Calculations on PrRbSe2 (space group R-3m) with MS1 yield a spin polarization ratio near the Fermi energy of 100 %.

With WC, we obtain for KReF6 (space group Fm-3m) (+3% uniaxial strain along [110]) a spin polarization ratio near the Fermi energy of 100 % and a largest on-site spin moment of 1.379 μB.

Calculations on KNp2Se6 (space group Immm) with GGA-PBEsol yield a spin polarization ratio near the Fermi energy of 94.34 % and a largest on-site spin moment of 3.289 μB.

Calculations on CoY3Zn2 (space group P4/mmm) with AM05 yield a spin polarization ratio near the Fermi energy of -11.46 % and a largest on-site spin moment of 0.584 μB.